DFT results

Calculations on the (As$_\text{Ge}$–As$_\text{Ge}$) defect complex in rutile GeO$_{2}$ [P4$_{2}$/mnm] with PBE0 yield a (0/2+) thermodynamic transition level above the valence band edge of 3.51 eV.
Calculations on a La$_\text{Ba}$ center in BaLa$_{2}$ZnS$_{5}$ [I4/mcm] with DD-RSH-CAM yield a (0/+) thermodynamic transition level above the valence band edge of 2.61 eV and a (0/+) thermodynamic transition level below the conduction band edge of 0.02 eV.
With PBE0, we obtain for the (V$_\text{O}$–Mg$_\text{Hf}$) defect complex in ferroelectric orthorhombic HfO$_{2}$ (remark: the host may rearrange around Mg_Hf–v_O(+2)) a (0/2+) thermodynamic transition level above the valence band edge of 1.52 eV.
Calculations on interstitial O in stibioclaudetite (SbAsO3) [P21/c] with r2SCAN+rVV10 with HSE06 band edges yield a (+/2+) thermodynamic transition level above the valence band edge of 0.47 eV, a (+/2+) thermodynamic transition level below the conduction band edge of 4.03 eV, a (0/+) thermodynamic transition level above the valence band edge of 0.56 eV, a (0/+) thermodynamic transition level below the conduction band edge of 3.93 eV, a (2−/0) thermodynamic transition level above the valence band edge of 2.80 eV and a (2−/0) thermodynamic transition level below the conduction band edge of 1.69 eV.
Calculations on a V$_\text{Ga}$ center in SrLaGaO$_{4}$ [I4mm] with r2SCAN with HSE06 band edges yield a (3−/2−) thermodynamic transition level above the valence band edge of 1.92 eV and a (3−/2−) thermodynamic transition level below the conduction band edge of 2.87 eV.
Calculations on an Al$_\text{Si}$ center in Ac$_{3}$Si$_{2}$S$_{8}$I [C2/c] with DD-RSH-CAM yield a (−/+) thermodynamic transition level above the valence band edge of 1.34 eV and a (−/+) thermodynamic transition level below the conduction band edge of 3.27 eV.
Calculations on Co on Cu's site in AgCuS [Pnma] with DFT-HSE06 yield a (0/+) thermodynamic transition level above the valence band edge of 0.21 eV and a (0/+) thermodynamic transition level below the conduction band edge of 1.01 eV.
Calculations on the (Ti$_\text{Mg}$–B$_\text{Mg}$) defect complex in rock-salt MgO with DFT-HSE06 (remark: B_Mg–Ti_Mg(-2) has rearranged away from the named sites; the host may rearrange around B_Mg–Ti_Mg(-2); some electrons of B_Mg–Ti_Mg(-2) may be the host's own; B_Mg–Ti_Mg(-3) can rearrange into a lower defect; B_Mg–Ti_Mg(-3) has rearranged away from the named sites; the host may rearrange around B_Mg–Ti_Mg(-3); some electrons of B_Mg–Ti_Mg(-3) may be the host's own; B_Mg–Ti_Mg can rearrange into a lower defect) yield a (3−/2−) thermodynamic transition level above the valence band edge of 6.06 eV and a (3−/2−) thermodynamic transition level below the conduction band edge of 0.48 eV.
Calculations on C on Si's site next to Hf on Si's site in β-Si3N4 [P63/m] with DFT-r2SCAN yield a (0/+) thermodynamic transition level above the valence band edge of 0.19 eV, a (−/0) thermodynamic transition level above the valence band edge of 2.83 eV, a (2−/−) thermodynamic transition level above the valence band edge of 3.29 eV and a (3−/2−) thermodynamic transition level above the valence band edge of 4.01 eV.
Calculations on a H$_\text{i}$ center in CaGa$_{2}$Se$_{4}$ [Fddd] with r2SCAN with HSE06 band edges yield a (−/+) thermodynamic transition level above the valence band edge of 1.82 eV and a (−/+) thermodynamic transition level below the conduction band edge of 1.21 eV.
Calculations on a F$_\text{O}$ center in Ba$_{3}$Y$_{2}$O$_{6}$ [I4/mmm] (8g (0, 0.5, 0.08)) with DFT-HSE06 (remark: further charges may be stable) yield a (0/+) thermodynamic transition level above the valence band edge of 3.74 eV and a (0/+) thermodynamic transition level below the conduction band edge of 0.24 eV.
With r2SCAN with HSE06 band edges, we obtain for Ta vacancy in LiTaO2 [P63/mmc] a (0/+) thermodynamic transition level above the valence band edge of 0.30 eV, a (0/+) thermodynamic transition level below the conduction band edge of 2.39 eV, a (−/0) thermodynamic transition level above the valence band edge of 0.64 eV, a (−/0) thermodynamic transition level below the conduction band edge of 2.06 eV, a (2−/−) thermodynamic transition level above the valence band edge of 1.12 eV and a (2−/−) thermodynamic transition level below the conduction band edge of 1.58 eV.